Calculated properties

| crystal | system | method | remark | D(0 K) [eV] |
|---|---|---|---|---|
| cleavage of free FSO3H⁺ into OSFO2 and H with the charge retained on the H fragment | parent molecule: fluorosulfonic acid | ωB97M-V//ωB97X-D3(BJ) | not checked against measurements | 6.07 |